When a Nb3SiN(110) slab (#63) (slab thickness = 9.4 Å) is calculated with r2SCAN, the surface formation energy is 2.45 J m-2.
We ran HSE06 on MoNiP (#62) and found that its D(E) averaged from about 0.4 eV below to about 0.4 eV above EF is 0.511 states/eV per atom.
When cadmium substituting for gold in Mg2AuAg (#225) (1 in every 16 substituted) is calculated with SCAN+rVV10, the D(E) averaged from about 0.4 eV below to about 0.4 eV above EF is 0.270 states/eV per atom.
When the (110) surface of Mg4Ag5Bi (P4/mmm) (9.5 Å film) is calculated with r2SCAN+D4+SOC, the work function is 3.96 eV.